Simulation summary

[HSE] AgNi3CoNb (#160) (remark: doubtful: it includes the strain energy of another functional's geometry): mixing enthalpy with respect to F-43m NbCo4Ag and F-43m NbNi4Ag = 131.2 meV per atom